First-principles data

r2SCAN gives CuFeCr4Se8 [F-43m, no. 216] (remark: without LO-TO splitting) a highest Γ-point phonon frequency of 285 1/cm. r2SCAN+rVV10 predicts that Cu2WTe4 [I-42m, no. 121] (remark: without LO-TO splitting) has a highest Γ-point phonon frequency of 246 1/cm. r2SCAN predicts that Sc2ZrF11 [Ibam, no. 72] (remark: has imaginary modes; without LO-TO splitting) has a highest Γ-point phonon frequency of 629 1/cm. r2SCAN predicts that U3O8(OH)2 [P-1, no. 2] (remark: without LO-TO splitting) has a highest Γ-point phonon frequency of 3560 1/cm. r2SCAN gives Tb3Au3Sb4 [I-43d, no. 220] (remark: without LO-TO splitting) a highest Γ-point phonon frequency of 172 1/cm. r2SCAN+rVV10 gives SiTeS [P2_1/c, no. 14] (remark: without LO-TO splitting) a highest Γ-point phonon frequency of 568 1/cm. r2SCAN predicts that AgZn2F6 [C2/m] (remark: has imaginary modes; without LO-TO splitting) has a highest Γ-point phonon frequency of 457 1/cm. r2SCAN+rVV10 gives GeTeSe [P2_1/m, no. 11] (remark: without LO-TO splitting) a highest Γ-point phonon frequency of 230 1/cm.